gallium mononitride, Ca_Ga–Cd_Ga complex, charge -1, spin 1/2, about Cs symmetry, nucleus: N with 4 Ga at 1.93 to 1.96 Å, 2.91 Å from the atom with the most spin, mean of 2 alike by HSE -> principal ¹⁴N hyperfine value (smallest in size) 0.61 MHz, principal ¹⁴N hyperfine value (middle in size) 0.63 MHz, principal ¹⁴N hyperfine value (largest in size) 7.18 MHz, core-polarization part of the isotropic ¹⁴N hyperfine coupling -2.09 MHz
beta-Si3N4 (P63/m), Os on Si's site, charge -1, spin 1/2, about Cs symmetry, nucleus: N with 2 Si at 1.67 Å and 1 Os at 1.89 Å, 1.89 Å from the atom with the most spin by HSE -> principal ¹⁴N hyperfine value (smallest in size) 3.35 MHz, principal ¹⁴N hyperfine value (middle in size) 5.60 MHz, principal ¹⁴N hyperfine value (largest in size) 13.5 MHz, core-polarization part of the isotropic ¹⁴N hyperfine coupling -1.11 MHz
aluminium nitride, point defect K_Al, charge +1, spin 3/2, about C3v symmetry, nucleus: N with 3 Al at 1.89 to 1.91 Å and 1 K at 2.33 Å, with the most spin, mean of 3 alike by HSE (remark: a state with opposed spins is lower; the ground state is unsure) -> principal ¹⁴N hyperfine value (smallest in size) -4.97 MHz, principal ¹⁴N hyperfine value (middle in size) -4.98 MHz, principal ¹⁴N hyperfine value (largest in size) 33.1 MHz, core-polarization part of the isotropic ¹⁴N hyperfine coupling -12.6 MHz
bixbyite yttrium sesquioxide, Ge_Y–N_O complex, charge +1, spin 1/2, on the Y site with 6 O at a mean 2.28 Å, about C1 symmetry, nucleus: N with 1 Ge at 1.86 Å and 3 Y at 2.54 to 2.64 Å, part of the defect and with the most spin by HSE -> principal ¹⁴N hyperfine value (smallest in size) -15.3 MHz, principal ¹⁴N hyperfine value (middle in size) -15.7 MHz, principal ¹⁴N hyperfine value (largest in size) 98.6 MHz, core-polarization part of the isotropic ¹⁴N hyperfine coupling -39.0 MHz